DFT results

With r2SCAN, we obtain for VCoSiGe [Pmm2] (1/1 superlattice) a N(E) within ~0.4 eV of EF of 0.692 states/eV per atom.
With LDA, we obtain for AgHfZrPd [P4mm] a N(E) within ~0.4 eV of EF of 0.540 states/eV per atom.
Calculations on TaMo2 [Fd-3m] with HSE06 yield a N(E) within ~0.4 eV of EF of 0.697 states/eV per atom.
With r²SCAN+rVV10, we obtain for MnSeS [P3m1] (1/1 superlattice) a N(E) within ~0.4 eV of EF of 0.229 states/eV per atom, a near-EF spin polarization of 74.59 % and a maximum local spin moment of 3.306 μ_B.
Calculations on CoNi3Se2S2 [P-42m] (2/2 superlattice) with PBEsol yield a N(E) within ~0.4 eV of EF of 0.835 states/eV per atom, a near-EF spin polarization of 8.45 %, a maximum local spin moment of 0.970 μ_B, a magnetocrystalline anisotropy energy (positive for an easy axis) of -0.014 meV per atom, a magneto-crystalline anisotropy energy (MAE) per volume (positive values favour an easy axis) of -0.138 MJ/m³ and an orbital moment m_orb of the most strongly magnetic element of 0.020 μ_B.
Calculations on RuPtCuAl3 [Cmmm] (1/1 superlattice) with rMS-RPBEl yield a N(E) within ~0.4 eV of EF of 0.357 states/eV per atom.
With SG4, we obtain for TaCo2 [Cmmm] a N(E) within ~0.4 eV of EF of 0.655 states/eV per atom.
With optB88-vdW, we obtain for HfZrGe2 [P21/m] (4 + 4 superlattice) a N(E) within ~0.4 eV of EF of 0.306 states/eV per atom.
With WC, we obtain for BiInAsP [R3m] (1/1 superlattice) a N(E) within ~0.4 eV of EF of 0.424 states/eV per atom.
With HSE06, we obtain for ScTi3P2 [I4mm] a N(E) within ~0.4 eV of EF of 0.554 states/eV per atom.
With r2SCAN, we obtain for Zr4CuZnGa2 [R-3m] a N(E) within ~0.4 eV of EF of 0.626 states/eV per atom.
With MS-PBEl, we obtain for La2Ir3NiP4 [P-4m2] a N(E) within ~0.4 eV of EF of 0.548 states/eV per atom.
With r2SCAN, we obtain for NaPoS2 [I41/amd] a N(E) within ~0.4 eV of EF of 0.208 states/eV per atom.
Calculations on Y3PSbAs [P4/mmm] (1/1 superlattice) with r2SCAN (remark: doubtful: the k-mesh, or the interpolation on it, may be too coarse) yield a N(E) within ~0.4 eV of EF of 0.088 states/eV per atom.
Calculations on Co2V2Se3S3 [Pm] (1/1 superlattice) with optPBE-vdW yield a N(E) within ~0.4 eV of EF of 0.663 states/eV per atom.
Calculations on ordered Ta0.25Nb0.75Co [I4mm] with HISS yield a N(E) within ~0.4 eV of EF of 0.462 states/eV per atom.